Computed values

When Ti8Ge4AlSnPb2 in C2/m, #12 is calculated with r²SCAN+SOC (remark: doubtful: it includes the strain energy of another functional's geometry), the mixing enthalpy with respect to P2/m Ti4Ge2SnPb and P2/m Ti4Ge2AlPb is 1.095 meV atom⁻¹.